{"formula": "GdSeI", "sg": "Pmmn", "xc": "r2SCAN+rVV10 shifted to the HSE06 gap", "static index of refraction (electronic only)": 2.28, "ε∞": 5.20, "refractive index at a wavelength of 589 nm": 2.43, "zero-frequency electronic birefringence Δn(0)": 0.102, "birefringence (λ = 589 nm)": 0.147, "Abbe no.": 11}
{"formula": "SnNiTb", "sg": "Pnma", "xc": "r²SCAN", "density of states at the Fermi level with spin-orbit coupling [per eV per atom]": 0.57}
{"formula": "Be12W", "sg": "I4/mmm", "xc": "r²SCAN", "CIELAB lightness": 73, "color coordinate a*": 12, "color parameter b*": 7, "CIELAB chroma C*": 14}
{"formula": "Sc2Ir2Zn", "sg": "Immm", "xc": "r²SCAN", "E_form [eV per atom]": -0.86}
{"formula": "NiCuTeO6", "sg": "P42nm", "xc": "r2SCAN+U", "E_form [eV per atom]": -0.90}
{"formula": "Zr4HfSc3N8", "sg": "R-3m", "xc": "r²SCAN", "K0 [GPa]": 246}
{"formula": "NiHfGe", "sg": "F-43m", "xc": "r²SCAN", "B/G": 1.69, "longitudinal sound velocity vL [km s⁻¹]": 5.19, "vt [km s⁻¹]": 2.98, "Debye sound velocity vD [km s⁻¹]": 3.31, "Debye temp. [K]": 388, "minimum lattice thermal conductivity [W/m-K]": 0.96}
{"formula": "Pu2PaYN4", "sg": "P2/m", "xc": "r²SCAN", "E_form [eV per atom]": -1.77}
{"formula": "Co4Sc5Si10", "sg": "P4/mbm", "xc": "r²SCAN", "Sc 3d contribution to N(EF) in states per eV per Sc atom": 0.58, "Co 3d contribution to N(EF) in states per eV per Co atom": 0.60, "Si 3p contribution to N(EF) in states per eV per Si atom": 0.20}
{"formula": "InPd12Sc3", "sg": "P4/mmm", "xc": "r²SCAN", "ωp [eV]": 3.91, "RMS Fermi velocity [×10⁵ m/s]": 3.78, "interconnect figure of merit ρλ [×10⁻¹⁶ Ω m²]": 14.0, "lowest plasma frequency ωp [eV]": 3.16, "maximum plasma energy ħω_p [eV]": 4.24, "resistivity × MFP along the best axis [×10⁻¹⁶ Ω m²]": 12.3}
{"formula": "CuSbTeO6", "sg": "P-31c", "xc": "HSE06", "theoretical energy gap [eV]": 0.13}
{"formula": "Fe2CsSe3", "sg": "Cmcm", "xc": "r2SCAN+rVV10 shifted to the HSE06 gap", "theoretical E_onset − Eg [eV]": 0.19, "direct absorption edge (α = 10 μm⁻¹) [eV]": 2.37, "direct contribution to the absorption coefficient at 589 nm [per μm]": 0.00, "limiting efficiency of a 0.5-micrometre-thick solar cell based on the direct absorption spectrum [%]": 15.4}